Within r²SCAN+rVV10, a free-standing ZrO<sub>2</sub> slab (parent phase: tetragonal P42/nmc, orientation: (100), cation layers: 8) (ε<sub>∥</sub> = -1.5% (biaxial), both faces clean, (hkl) in the 3.6 × 3.6 × 5.2 Å setting) (remark: not checked against measurements; the film left that phase as it relaxed, and what it became depends on the search) is found to have an effective coordination number in cation layer 1 from the surface, averaged over both faces of 5.7, an effective coordination number in cation layer 2 from the surface, averaged over both faces of 6.7, an effective coordination number in cation layer 3 from the surface, averaged over both faces of 6.4 and an effective coordination number in cation layer 4 from the surface, averaged over both faces of 6.5. a free-standing (100) film of 8 cation layers cut from tetragonal (P42/nmc) HfO2 (indexed on a 3.6 × 3.6 × 5.2 Å cell, bare) was studied in r²SCAN+rVV10 (remark: not checked against measurements; the film left that phase as it relaxed, and what it became depends on the search), where its effective coordination number in cation layer 1 from the surface, averaged over both faces equals 5.6, its effective coordination number in cation layer 2 from the surface, averaged over both faces equals 6.6, its effective coordination number in cation layer 3 from the surface, averaged over both faces equals 6.3 and its effective coordination number in cation layer 4 from the surface, averaged over both faces equals 6.4.